* rhombohedral Sc4C3P (R-3m, No. 166): r²SCAN+SOC mean density of states in a window of roughly ±0.2 eV centred on E_F 0.550 states/eV per atom
* cubic sodium gold manganese telluride (NaAu3MnTe4) (P-43m, No. 215): DFT (PBEsol) (remark: doubtful) mean density of states in a window of roughly ±0.2 eV centred on E_F 0.354 states/eV per atom
* tetragonal Pb2Cr3As2O2 (I-4m2, No. 119), under biaxial strain of -1% in the (001) plane: DFT (PBEsol) mean density of states in a window of roughly ±0.2 eV centred on E_F 0.605 states/eV per atom, spin polarization near E_F 53.38 %, maximum local spin moment 2.663 Bohr magnetons, strain energy E_s 0.768 meV atom⁻¹, ⟨σ_∥⟩ (tension positive) -0.686 GPa
* tetragonal neptunium bromide (NpBr4) (I41/amd, No. 141), under biaxial strain of +2.25% in the (100) plane: DFT (PBEsol) (remark: doubtful) mean density of states in a window of roughly ±0.2 eV centred on E_F 1.506 states/eV per atom, spin polarization near E_F 100 %